- tetragonal AlMn₅Nb₄ (P4/mmm), neutral vacancy on the Nb sublattice (V(Nb)) (14-fold site), supercell of 40 atoms: r2SCAN DOS within ~0.4 eV of EF 0.596 states/eV per atom, spin polarization near EF -1.46 %, total spin magnetic moment of the cell 28.9 Bohr magnetons, maximum spin magnetic moment on a single atom 3.397 Bohr magnetons
- LaH2I (R-3m), sheet, 1 layer: HSE06+D3 calculated minimum direct band gap 3.470 eV
- tetragonal Ge₆Si₃C (I4̄m2), Sn-for-C substitution (Sn(C)), 1/5 substitution: PBEsol DOS within ~0.4 eV of EF 0.081 states/eV per atom
- cubic AlCu₂Pt (F4̄3m): EAM (force field) C11 135.2 GPa, C12 136.6 GPa, C44 71.72 GPa
- zircon-type BVO: HSE06 calculated widest gap in the density of states around EF 3.876 eV, calculated occupied-unoccupied gap 3.876 eV
- LiScIrSb (F-43m): PBEsol lowest optical phonon frequency at Γ (imaginary shown as negative) 143.5 cm^-1
- orthorhombic VNbTi₂O₈ (Imm2): CHGNet 0.3.0 (machine-learned potential) lowest optical phonon frequency at Γ (imaginary shown as negative) -83.67 cm^-1
- HgZnTe2 (Pmn21), (100) surface, 6.6 Å film: LDA (remark: doubtful: it includes the strain energy of another functional's geometry) surface energy γ 0.3 J m⁻²